Task: estimate the TM result for the Ag(Sn) defect in ilmenite-type calcium metastannate (1 of 6 replaced).
Answer: net spin magnetization integrated over the cell 1 μB and largest atomic spin magnetic moment 0.263 μB